Calculated properties

With r2SCAN+rVV10, we obtain for a free-standing (101) film of 7 cation layers cut from polar orthorhombic (Pca21) ZrO2 (polar axis c, bare) (remark: not checked against measurements; it may have no barrier to the lower form; only metastable) an interlayer spacing between cation layers 1 and 2 (numbered from the positively polarized surface) of 1.415 Å, an interlayer spacing between cation layers 2 and 3 (numbered from the positively polarized surface) of 2.004 Å, an interlayer spacing between cation layers 3 and 4 (numbered from the positively polarized surface) of 1.780 Å, an interlayer spacing between cation layers 4 and 5 (numbered from the positively polarized surface) of 1.821 Å, an interlayer spacing between cation layers 5 and 6 (numbered from the positively polarized surface) of 1.953 Å and an interlayer spacing between cation layers 6 and 7 (numbered from the positively polarized surface) of 1.623 Å.
With r2SCAN+rVV10, we obtain for an unsupported 8-cation-layer HfO2 (111) slab cleaved from the monoclinic P21/c phase (H2O coverage of 4 per 49 Å² on each side) (remark: not checked against measurements) a mean interplanar spacing of cation planes 1 and 2 over both film surfaces, indexed from each surface inwards of 2.816 Å, a mean interplanar spacing of cation planes 2 and 3 over both film surfaces, indexed from each surface inwards of 2.815 Å, a mean interplanar spacing of cation planes 3 and 4 over both film surfaces, indexed from each surface inwards of 2.812 Å and a mean interplanar spacing of cation planes 4 and 5 over both film surfaces, indexed from each surface inwards of 2.812 Å.
With r2SCAN+rVV10, we obtain for an unsupported 3-cation-layer Hf0.5Zr0.5O2 (100) slab cleaved from the monoclinic P21/c phase (Hf and Zr alternating from plane to plane, clean and uncapped) (remark: not checked against measurements; it may have no barrier to the lower form; only metastable) a cation sublattice layer spacing L1–L2 (L1 at the face with the higher vacuum level E_vac) of 2.235 Å and a cation sublattice layer spacing L2–L3 (L1 at the face with the higher vacuum level E_vac) of 2.691 Å.